SbTe in P-3m1
functional: r²SCAN+rVV10
ΔH_f: -0.1 eV atom⁻¹

BaO3Ta in Pm-3m
functional: r²SCAN
ΔH_f: -3.1 eV atom⁻¹

Ag2GaAlS4 in I-4
functional: HSEsol
ΔH_f: -0.8 eV atom⁻¹

Rh3Y7 in P63mc
functional: r²SCAN
ΔH_f: -0.6 eV atom⁻¹

CuGaMg in Amm2
functional: r²SCAN
ΔH_f: -0.2 eV atom⁻¹

AlZn2Zr2 in Cmmm
functional: r²SCAN
ΔH_f: -0.4 eV atom⁻¹

BCo4Ge in Pnma
functional: r²SCAN
ΔH_f: 0.0 eV atom⁻¹

BaNpO3 in Pm-3m
functional: r²SCAN
ΔH_f: -3.4 eV atom⁻¹